DFT results

r²SCAN predicts that Ti4MnBi2 (I4/mcm, No. 140) has a crystal density of 7.87 g/cm³, an energy relative to the most stable decomposition products of -75 meV/atom, an E_coh of 4.09 eV/atom and a total density of states (TDOS) at E_F of 0.38 per eV per atom.